Calculated properties

## H-passivated 4H-SiC(0001) with one H atom per top-layer Si, reaction Si-H* + Hf(OtBu)4 → Si-OtBu* + HfH(OtBu)3 (Hf(OtBu)4 = tetrakis(tert-butoxo)hafnium), supercell area of 1.56 nm²
r2SCAN+rVV10 results
remark: on the hexagonally stacked one of this polytype's two terraces
Bader charge of the reacting Si atom at the transition state: 2.81 e
Bader charge of the reacting H atom at the transition state: -0.69 e
Bader charge of the reacting Hf atom at the transition state: 2.61 e
Bader charge of the reacting O atom at the transition state: -1.23 e